First-principles data

compound, symmetry, system, theory, remark, result
amorphous Ga-Zn oxide (Ga:Zn = 1:2), -, "O atom (bonded to 2 Ga and 1 Zn; 2.76 Å from the defect) at interstitial H (charge -1; as a hydroxyl; nearest metals Zn at 2.4 Å, Ga at 2.6 Å, Zn at 2.6 Å, Ga at 2.6 Å and Zn at 3.0 Å)", LAK on r2SCAN geometries, "such values missed their lab check; a learned potential made the glass; metals trap two of the electrons, and in HSE06 such forms are almost never as stable as charge +1", NQCC C_Q for ¹⁷O 5.36 MHz
180-degree domain wall lying in (100) in ferroelectric Pca21 Hf₀.₅Zr₀.₅O₂, -, "with the tetragonal pattern reversed and the polar layers in register, cations ordered in planes that alternate along c, at -1% biaxial strain across the polar axis", LDA on r2SCAN+rVV10 geometries, not checked against measurements; the cell's two walls differ; the functionals may have ended in unlike forms of the wall, domain-wall energy 222.4 mJ/m²
F-terminated Si₀.₅Ge₀.₅(100)-(2×1) with one F per dimer atom, -, "etch step (*Si)GeF3 + HF(g) → *SiH + GeF4(g) (HF breaking the last Ge-Si back bond; once the site has reacted with 2 F2), at the Ge that starts bonded to F at 1.70, F at 1.76, F at 1.76, F at 2.27 and Si at 2.37 Å, whose 2.37 Å bond breaks, 1.22 nm² cell", r2SCAN+rVV10, one random arrangement of the alloy, barrier ZPE correction (referenced to the adsorbed initial state) -0.13 eV; ΔZPE (separated reactants → TS) -0.06 eV; ZPE correction to the reactant adsorption energy 0.07 eV
formation of Mo(CO)₅* and CO* from Mo(CO)₆* on the Mo/N-terminated (001) facet of β-phase Mo₂N, -, -, r2SCAN+rVV10//rev-vdW-DF2, this method puts whole depositions too far uphill, ΔE_rxn (species adsorbed separately) -1.59 eV
polar orthorhombic Hf₀.₅Zr₀.₅O₂ with Sn substituting for 6.25% of the cations, -, "(111) film, -2% biaxial strain, one Hf₁₅Zr₁₅Sn₂O₆₄ SQS", LDA, not checked against measurements, a lattice parameter 5.155 Å; unit-cell dimension along the b axis 4.959 Å; c-axis length 4.982 Å
cubic Rh, #225, "cleavage through a sheet of S on Rh sites in the (111) plane, 4.0 S atoms/nm² (1 per 4 primitive surface cells), charge-neutral supercell, cleaved between atomic layers 2.19 Å apart", r2SCAN+rVV10 on r2SCAN geometries, not checked against measurements; r2SCAN probably overstates the clean faces' magnetism, "change in rigid work of separation per S atom relative to the pure crystal -1.69 eV; maximum traction under rigid separation (estimated at the r2SCAN peak-traction opening) 28.9 GPa; peak traction change Δσ_max/σ_max,0 relative to the pure crystal (estimated at the r²SCAN peak opening) -21.9 %"
bare Ge(100) surface with buckled (asymmetric) dimers ordered p(2×2), -, "reaction SiH2Cl2 → SiH2Cl* + Cl* (dissociative adsorption), surface cell area 1.28 nm²", RPBE//r2SCAN+rVV10, not checked against measurements, "binding energy before reaction (negative if bound) 0.18 eV; reaction energy relative to the separated reactants -0.56 eV; energy of the product at the best site found, relative to the separated reactants -0.66 eV"
amorphous In-Ga-Zn oxide (In:Ga:Zn = 2:3:1), -, "Ga atom (bonded to 4 O at 1.84 to 1.92 Å) (the higher in coupling of 2 such), defect-free, quenched sample 7", HSE06 on r2SCAN geometries, "such values missed their lab check; a learned potential made the glass; the sign means little, as η is near 1", C_Q(⁷¹Ga) 19.6 MHz
"fluorinated monoclinic HfO₂ (001) surface with 7.6 F in bridging sites per nm², after 7.6 HF per nm² adsorbed", -, "removal of one surface atom as H2O(g), surface unit cell of 1.05 nm²", HSE06//r2SCAN+rVV10, "not checked against measurements; a rebuilt layer, which a real surface needn't reach; an upper bound; the starting surface has a lower form", "ΔE_removal at the most favorable site found, with any ligands drawn from the surface 0.72 eV"
V_O–H complex near the a-Al₂O₃/a-SiO₂ interface, -, "depth in a-Al₂O₃ = 2.6 Å, relative to interface 1", r²SCAN, one site in one model; a metastable level in HSE06; the glass itself may hold the carrier; includes a wider rearrangement of the stack; an unsure charge correction; the same calculation in HSE06 missed its lab check, "E_t − E_v (0/-1), a-Al₂O₃ 3.48 eV"
amorphous Ga-Zn oxide (Ga:Zn = 1:5), -, "Ga atom (bonded to 4 O; 3.69 Å from the defect) at an O vacancy holding two H (charge 0; as two H on metals; the missing O was bonded to 1 Ga and 3 Zn; nearest metals Zn at 1.6 Å, Ga at 2.0 Å, Zn at 2.2 Å, Zn at 2.3 Å and Ga at 3.3 Å)", LAK on r2SCAN geometries, such values missed their lab check; a learned potential made the glass, C_Q(⁷¹Ga) 16.3 MHz
Si–Si bond rupture in aqueous medium with HF as the etching species (silicon represented by the cluster Si(SiH₃)(OH)₂–SiH₃), -, "1 further explicit water, etchant at 1 mol/L, associative path", DLPNO-CCSD(T)/CBS//B3LYP-D4 plus ωB97M-V/SMD solvation, this method missed its lab check, Gibbs free energy of the reactant complex relative to the separated reactants at 25 °C 24.1 kJ mol⁻¹; Gibbs energy change at 25 °C on going from the separated reactants to transition state 1 (Si-F formation accompanied by 2 H transfers) 85.5 kJ mol⁻¹; Gibbs free energy change for forming the intermediate adduct from the separated reactants at 25 °C 59.3 kJ mol⁻¹; ΔG‡ measured from the separated reactants at 25 °C (TS2: Si–Si scission and H transfer) 101.5 kJ mol⁻¹; ΔG of the product complex vs. separated reactants (25 °C) -113.2 kJ mol⁻¹
CCHCHCC/Mo₅Si₃(110) (Si-terminated), -, -, optB88-vdW//rev-vdW-DF2, the same calculation in rev-vdW-DF2 missed its lab check, formation energy w.r.t. CH₄(g) + H₂(g) 6.66 eV
the reaction Ni(iPr-amd)* → Ni* + iPr-amd* on Ni/Si-terminated NiSi(010) (axes b < a < c), -, "iPr-amd: N,N'-diisopropylacetamidinate", optB88-vdW//rev-vdW-DF2, this method puts whole depositions too far uphill, ΔE_rxn (species adsorbed separately) -0.14 eV
bare (100) face of W, -, "one impact of a neutral 8 eV He atom, impacting along the normal, in-plane distances 1.29 Å and 1.64 Å from two uppermost W atoms, at 0 K", PBEsol molecular dynamics, "not checked against measurements; the slab relaxed to another structure in this functional; one trajectory, not a mean", number of unhealed bond breaks in the slab 0.00
aqueous-phase [Rh(NH₃)(H₂O)₅]3+, -, "geometry: octahedral, multiplicity: 1", ωB97M-V/SMD//B3LYP-D4 with no outer waters, -, Wiberg bond index (WBI) for Rh–N(ammonia) 0.54; smallest WBI between Rh and a coordinated water molecule 0.28; largest Rh–water Wiberg bond order 0.37
"ZrSSe (S-Zr-Se upward) on HfSe₂, AbC AcB stacked heterobilayer", -, "bottom-up stacking notation, uppercase anions, strained into a commensurate 1×1 cell", r2SCAN+rVV10, not checked against measurements, VBM at Γ relative to the vacuum level above -5.941 eV; fraction of the VBM probability density in layer 1 from the bottom 99 %; fraction of the VBM probability density in layer 2 from the bottom 1 %; E_CBM at M w.r.t. the vacuum above the top surface -5.209 eV; CBM weight on layer 1 from the bottom 3 %; CBM weight on layer 2 from the bottom 97 %
bare Ru(0001), -, "band of the scissor of CH2 bonded to C and three Ru (2 modes per cell) at the reacting site after the step ZnEt* → Zn* + Et* (earlier: ZnEt2 dissociates at its bond to Et), 1.0 nm² cell", rev-vdW-DF2, such values missed their lab check in r2SCAN+rVV10; the product may have lower forms, intensity-weighted centroid of the harmonic frequencies 1152 cm⁻¹
HfB2, P6/mmm, F trapped at a vacancy of B, PBEsol on rescaled r2SCAN geometries, not checked against measurements, log10 of the vacancy concentration per host atom required to trap 50% of the F at 100 °C -44.4; log10 of the vacancy concentration per host atom required to trap 50% of the F at 400 °C -24.8; log10 of the vacancy concentration per host atom required to trap 50% of the F at 800 °C -15.7
AlH(CH₃)₂ on the Al-terminated (110) surface of γ-TiAl bearing 17.5 F atoms per nm², -, 1.37 nm² surface supercell, rev-vdW-DF2, the surface itself rearranges; an adsorbed state may be short-lived; it may split as it lands; the layer has a lower arrangement that the search missed; the search may have missed a lower arrangement of the layer; may include a further rebuilding of the surface, net adsorbate charge (Bader partitioning of the electron density) 0.13 e; work function shift upon adsorption -0.54 eV; top harmonic vibrational frequency of the adsorbed species 3015 cm⁻¹
Si on Al's site near the interface of amorphous Al2O3 on amorphous InGa3Zn2O8, -, "0.3 Å into the amorphous Al2O3 from interface 2, at a site bonded to 4 O", HSE06, one site in one model, "M_tot (spin) for charge state +1 0.00 μB; length of the shortest bond formed by the Si atom, with O, charge state +1 1.600 Å; partial charge of the silicon atom from intrinsic atomic orbitals, charge state +1 1.77 e"
Si2H6 adsorbed on Si-terminated Mo3Si(110) precovered with 8.9 Si per nm², -, 1.35 nm² cell, RPBE//rev-vdW-DF2, the same calculation in rev-vdW-DF2 missed its lab check on clean surfaces, adsorption energy (negative values indicate binding) 0.22 eV
gas-phase dissociative ionization e⁻ + NiH(iPr-amd) → Ni(iPr-amd) + H⁺ + 2 e⁻, -, "iPr-amd: N,N'-diisopropylacetamidinato", r2SCAN-D4//ωB97X-D3(BJ), not checked against measurements, thermochemical reaction threshold ΔE(0 K) 16.43 eV
α-quartz SiO2(0001) with 9.7 F per nm², -, "etch step (*O)2SiF2 + HF(g) + NH3(g) → (*O)SiF3 + *OH + NH3(g) (HF breaking the Si-O back bond, with NH3 as the proton's relay), 1.44 nm² cell", r2SCAN+rVV10, not checked against measurements, "relative energy of the separated products (separated reactants = 0) -0.11 eV; ΔE_rxn (separated reactants → separated products, best site found) -0.44 eV; reaction energy from separated reactants to adsorbed products -0.89 eV"